DFT results

- trigonal TaGaCGe in P3m1, 1.5 GPa: GGA-PBEsol D(E) averaged from about 0.2 eV below to about 0.2 eV above E_F 0.381 states/eV per atom
- monoclinic VTa₄TiC₄ in C2/m, under biaxial strain of +2% in the (001) plane: GGA-PBEsol D(E) averaged from about 0.2 eV below to about 0.2 eV above E_F 0.282 states/eV per atom, strain energy per atom 15.99 meV/atom, mean in-plane stress (negative in compression) 10.49 GPa
- orthorhombic SnIn₃Cu₄ in Pmm2: r²SCAN D(E) averaged from about 0.2 eV below to about 0.2 eV above E_F 0.308 states/eV per atom
- tetragonal ZnPdTi₂ in P4/mmm, under biaxial strain of -3% in the (001) plane: r²SCAN D(E) averaged from about 0.2 eV below to about 0.2 eV above E_F 1.043 states/eV per atom, Fermi-surface average of v_F 2.479 10⁵ m/s
- orthorhombic SnTi₃O₄ in Imm2: DFT-LDA D(E) averaged from about 0.2 eV below to about 0.2 eV above E_F 0.447 states/eV per atom
- YB6 in Pm-3m, on the lattice of LaB6: GGA-PBEsol D(E) averaged from about 0.2 eV below to about 0.2 eV above E_F 0.124 states/eV per atom
- rhombohedral Ir₃Zr₂Li₃B in R3m: TPSS D(E) averaged from about 0.2 eV below to about 0.2 eV above E_F 0.590 states/eV per atom
- NiAs-type CrTe in P6₃/mmc, -1% uniaxial strain parallel to [112̄0]: SCAN D(E) averaged from about 0.2 eV below to about 0.2 eV above E_F 0.348 states/eV per atom, Fermi-surface average of v_F 4.563 10⁵ m/s, spin polarization near the Fermi level 99.99 %, maximum spin magnetic moment on a single atom 3.987 μB [measured: unstrained CrTe (NiAs type, P63/mmc): ordered moment = 2.45 μB (for Cr)]
- rhombohedral PdNi in R3̄m: GGA-PBE D(E) averaged from about 0.2 eV below to about 0.2 eV above E_F 1.542 states/eV per atom, Fermi-surface average of v_F 2.974 10⁵ m/s, maximum spin magnetic moment on a single atom 0.836 μB
- rhombohedral Ni₂PtFe₄ in R3̄m, in the unit cell of Fe₄CoNi₂: WC D(E) averaged from about 0.2 eV below to about 0.2 eV above E_F 1.118 states/eV per atom, spin polarization near the Fermi level -62.27 %, maximum spin magnetic moment on a single atom 2.689 μB
- orthorhombic Ru₃MoZr₂Si₃ in Amm2, -2% uniaxial strain parallel to [100]: GGA-PBE D(E) averaged from about 0.2 eV below to about 0.2 eV above E_F 0.607 states/eV per atom
- hexagonal ZrHfN₂ in P6̄m2, under biaxial strain of +2.25% in the (101̄0) plane: vdW-DF-C09 D(E) averaged from about 0.2 eV below to about 0.2 eV above E_F 0.287 states/eV per atom, strain energy per atom 20.50 meV/atom, mean in-plane stress (negative in compression) 11.83 GPa
- rhombohedral PtCo₃GeSi₃ in R3: RPBE D(E) averaged from about 0.2 eV below to about 0.2 eV above E_F 0.464 states/eV per atom
- half-Heusler MgCuBi in F-43m, +2.25% biaxial strain in the (110) plane: revPBE D(E) averaged from about 0.2 eV below to about 0.2 eV above E_F 0.205 states/eV per atom, Fermi-surface average of v_F 7.427 10⁵ m/s
- tetragonal ErS₂ in P4/nmm: LDA (VWN) (remark: doubtful) D(E) averaged from about 0.2 eV below to about 0.2 eV above E_F 3.154 states/eV per atom, spin polarization near the Fermi level -95.21 %
- tetragonal Nb₃TaC₂N₂ in I4/mmm, under biaxial strain of -0.5% in the (001) plane: vdW-DF-cx D(E) averaged from about 0.2 eV below to about 0.2 eV above E_F 0.416 states/eV per atom
- rhombohedral WTaC₂ in R3̄m, +2.25% shear deformation between [112̄0] and [0001]: DFT-LDA D(E) averaged from about 0.2 eV below to about 0.2 eV above E_F 0.374 states/eV per atom, Fermi-surface average of v_F 7.474 10⁵ m/s, strain energy per atom 4.640 meV/atom, shearing stress (τ) 6.357 GPa
- tetragonal TaHfC₂ in P4/mmm: DFT-LDA D(E) averaged from about 0.2 eV below to about 0.2 eV above E_F 0.272 states/eV per atom, Fermi-surface average of v_F 7.869 10⁵ m/s
- monoclinic AlGaSb₂ in Cm, +1.12% shear deformation between [100] and [010]: rSCAN D(E) averaged from about 0.2 eV below to about 0.2 eV above E_F 0.364 states/eV per atom, Fermi-surface average of v_F 9.694 10⁵ m/s
- orthorhombic NbTa in Cmmm, in the unit cell of TaMo: RPBE D(E) averaged from about 0.2 eV below to about 0.2 eV above E_F 1.280 states/eV per atom, Fermi-surface average of v_F 5.714 10⁵ m/s
- monoclinic WCS in C2/m: rev-vdW-DF2 D(E) averaged from about 0.2 eV below to about 0.2 eV above E_F 0.406 states/eV per atom
- Ga2Se2Te, sheet: GGA-PBE D(E) averaged from about 0.2 eV below to about 0.2 eV above E_F 0.285 states/eV per atom
- NbN in Fm-3m: r²SCAN D(E) averaged from about 0.2 eV below to about 0.2 eV above E_F 0.432 states/eV per atom, Fermi-surface average of v_F 8.993 10⁵ m/s
- CoPt3AgCd3 in P4mm: GGA-PBE D(E) averaged from about 0.2 eV below to about 0.2 eV above E_F 0.685 states/eV per atom, spin polarization near the Fermi level -50.11 %, maximum spin magnetic moment on a single atom 1.661 μB